{"compound": "the gas-phase ion-pair formation e⁻ + GeH(NH2) → Ge(NH2)⁺ + H⁻ + e⁻", "method": "r2SCAN-D4//ωB97X-D3(BJ)", "remark": "not checked against measurements", "minimum energy thermochemically required for the reaction at 0 K [eV]": 9.16}
{"compound": "single gas-phase pair of neutral Cr and Sb atoms", "system": "lowest electronic state found, positive when Sb carries the partial positive charge", "method": "scalar-relativistic r2SCAN", "permanent dipole moment (PDM) at R = 2.2 Å [D]": -3.56, "permanent dipole moment (PDM) at R = 2.4 Å [D]": -3.65}
{"compound": "HfNiP", "space_group": "Pnma", "system": "r2SCAN structure, axes b < a < c", "method": "LAK + Boltzmann transport with a constant mean free path", "remark": "the same calculation in r2SCAN missed its lab check", "295 K Hall concentration (unsigned, from the mean Hall coefficient) [×10²² cm⁻³]": 2.93, "carrier Hall mobility normalised to a mean free path of 1 nm at 295 K [cm²/(V s)]": 1.04}
{"compound": "hexagonal Hf (hafnium metal)", "space_group": "P6₃/mmc, #194", "system": "bound vacancy–nitrogen pair, N coordinated by 5 Hf, vacancy formation energy included, N from NH₃ releasing H₂", "method": "DFT (r2SCAN)", "remark": "not checked against measurements; a site further from the vacancy may bind it more", "heat of solution without zero-point correction [eV]": -0.27, "ZPE-corrected solution energy [eV]": -0.70}
{"compound": "amorphous InGaZnO4 (cooled at 270 K/ps)", "system": "nearest metal to an H on metal at an O vacancy holding one H (charge +1)", "method": "HSE06 on r2SCAN geometries", "remark": "such values missed their lab check; a learned potential made the glass; some sites include a lasting rearrangement of the glass", "max abs(C_Q) of ⁷¹Ga for 14 sites with Ga as that atom [MHz]": 30.0, "1σ site-to-site scatter of the unsigned ⁷¹Ga quadrupole coupling C_Q (e²qQ/h) for 14 sites where the atom in question is Ga [MHz]": 7.9, "size of the quadrupole coupling C_Q of ⁷¹Ga (mean over the 9 sites where it's bonded to 3 O and 1 H) [MHz]": 18.5, "size of the quadrupole coupling C_Q of ⁷¹Ga (mean over the 4 sites where it's bonded to 4 O and 1 H) [MHz]": 14.5}
{"compound": "low quartz (silicon(IV) oxide)", "system": "point defect Au_Si, charge 0, spin 1/2, about C1 symmetry, nucleus: Au with 4 O at 1.88 to 1.92 Å, part of the defect, 1.88 Å from the atom with the most spin", "method": "DD-PBE0 on HSE06 geometries", "remark": "transition-metal guests' couplings missed their lab check; the orbital term is left out, and may be large", "isotropic hyperfine parameter a for ¹⁹⁷Au [MHz]": -98.6, "¹⁹⁷Au anisotropic hyperfine coupling b (A∥ = a + 2b) [MHz]": -15.4}
{"compound": "12.5 cat.% Ce-doped tetragonal HfO₂ (P42/nmc), dopants filling adjacent cation planes in turn normal to the polar-phase b axis", "system": "Hf₂₈Ce₄O₆₄ supercell, cell shape and volume relaxed to zero stress", "method": "r2SCAN+rVV10", "remark": "this method missed its lab check", "energy difference from the polar Pca2_1 phase, E − E(Pca2_1) [meV per formula unit]": 52.7}
{"compound": "gas-phase reaction Ag(hfac) + H2O → Ag(OH) + Hhfac", "system": "hfac: hexafluoroacetylacetonato", "method": "PBE0-D3(BJ)", "remark": "not checked against measurements", "molar enthalpy of reaction, Δ_rH_m, at 298 K [kJ mol⁻¹]": 120.1, "entropy change of the reaction at 298 K and 1 bar [J/(mol K)]": 23}